SrScAs (space group P4/nmm, #129) | PBEsol (remark: without LO-TO splitting) | top zone-centre optical mode: 285 cm-1